Compound  Symmetry  Theory  B_0 [GPa]
potassium barium hafnium nitride KBa₇Hf₈N₁₆  Amm2  r2SCAN meta-GGA  107
Zr₂Ti₁₉Al₃₉ intermetallic  Pmm2  r2SCAN meta-GGA  116
RaSmCdPSe₂  Pnma  r2SCAN+rVV10  50
lutetium yttrium aluminum oxide LuYAl₂O₆  Pmn2₁  r2SCAN meta-GGA  215